Compound, Symmetry, Theory, Remark, Calculated smallest direct gap [eV]
BaPtTeSe6, "P312, trigonal", MS2, doubtful: the gap is so narrow that the bands may be crossed or inverted, 0.224